DFT results

Calculations on tetragonal Ga$_3$Ni$_4$Ti (No. 123) with r2SCAN yield a small-sphere absorption in water over the 400–700 nm range of 13 μm²/μm³ and a small-sphere absorption in water over the 700–1350 nm range of 7.1 μm²/μm³. With r2SCAN, we obtain for cubic Co$_2$MnNb (No. 225) a reflectance at 450 nm of 60 %, a reflectance at 550 nm of 53 %, a reflectance at 633 nm of 50 % and a reflectance at 650 nm of 49 %.